At the DFT-r2SCAN level, a Ga atom (bonded to 5 O at 1.87 to 2.04 Å) in amorphous InGaZnO4 of low density (4.75 g/cm³) (defect-free, quenched sample 1) (remark: such values missed their lab check; a learned potential made the glass) shows a ⁷¹Ga quadrupolar coupling constant C_Q of 6.1 MHz and a quadrupole asymmetry parameter η of 0.72. At the DFT-r2SCAN level, a Ga atom (bonded to 4 O; 3.81 Å from the defect) (the lower in coupling of 2 such) at interstitial H (charge -1; as H on metal; nearest metals Zn at 1.6 Å, Zn at 1.7 Å, Zn at 2.9 Å, Ga at 3.2 Å and In at 3.5 Å) in amorphous oxide with a metal composition of In:Ga:Zn = 1:1:4 (remark: such values missed their lab check; a learned potential made the glass; usually not the lowest form at this charge; includes a lasting rearrangement of the glass) shows a ⁷¹Ga quadrupolar coupling constant C_Q of -18.8 MHz and a quadrupole asymmetry parameter η of 0.30. At the r²SCAN with semicore states level, a Ga atom (bonded to 5 O at 1.87 to 2.08 Å) in amorphous gallium zinc oxide with an atomic Ga:Zn ratio of 1:5 (quenched, defect-free, sample ID 1) (remark: such values missed their lab check; a learned potential made the glass) shows a ⁷¹Ga quadrupolar coupling constant C_Q of 9.8 MHz. According to DFT-r2SCAN, a Ga atom (bonded to 4 O at 1.80 to 1.93 Å) in amorphous indium gallium oxide with an atomic In:Ga ratio of 1:1 (quenched, defect-free, sample ID 2) (remark: such values missed their lab check; a learned potential made the glass; the sign means little, as η is near 1) has a ⁷¹Ga quadrupolar coupling constant C_Q of -21.9 MHz and a quadrupole asymmetry parameter η of 0.99.